{"compound": "CuCd2GaTe4", "space_group": "I-4", "method": "DFT (r2SCAN)", "enthalpy of formation [eV per atom]": -0.45}
{"compound": "MnCo3Ge2", "space_group": "Pmma", "method": "DFT (r2SCAN)", "G [GPa]": 62, "modulus of elasticity in tension [GPa]": 166}
{"compound": "A15 Mo3Ga", "method": "DFT (r2SCAN)", "net magnetization [μ_B/atom]": 0.00}
{"compound": "Nb2AlB6", "space_group": "P6/mmm", "method": "r2SCAN, harmonic", "minimum optical phonon frequency at q = 0 (r2SCAN, imaginary given as negative) [cm^-1]": 144, "r2SCAN wavenumber of the highest optical mode at Γ excluding the non-analytical term [cm^-1]": 876, "lowest cell-doubling phonon frequency (r2SCAN, negative if imaginary) [cm^-1]": 53, "r2SCAN most negative phonon frequency (0 if no imaginary modes) [cm^-1]": 0, "ω_max (r2SCAN) [cm^-1]": 898, "average phonon frequency (r2SCAN) [cm^-1]": 498}